Within HSE12s, MoP (space group P63/mmc) (remark: doubtful: it includes the strain energy of another functional's geometry) is found to have an energy relative to the WC-type phase of 62.28 meV atom⁻¹.